Calculations on a surface Ir atom (bonded to O and 9 Ir, and to C of the adsorbate; 1.0 Å below the adsorbate-free surface's top heavy atom; one of 2 alike) beside intact adsorbed dicobalt hexacarbonyl tert-butylacetylene on 0.25 ML O(fcc)/Ir(111)-(2×2) (coverage 0.98 per nm²) with PBEsol ΔSCF on r2SCAN+rVV10 geometries (remark: its lab check passed, but had no case like this; at best metastable, as a reacted form is lower) yield a BE(Ir 4f7/2) relative to the Fermi edge with single-line experimental calibration of 60.91 eV and a XPS chemical shift of Ir 4f7/2 from the substrate component of 0.10 eV.